{"compound": "ordered Mg0.5Cd0.5O", "space_group": "R3m", "system": "at 4 GPa", "method": "DFT (PBEsol)", "remark": "doubtful", "ε∞ (isotropic average)": 4.728, "polarization-averaged long-wavelength refractive index": 2.174}
{"compound": "Si3Ni2", "space_group": "I4/mmm", "method": "BEEF-vdW", "electronic density of states near the Fermi level (within about 0.2 eV) [states/eV per atom]": 0.410}